Computed values

## NaMg4BN4 (space group R-3m)
r²SCAN results
ΔHf: -0.82 eV per atom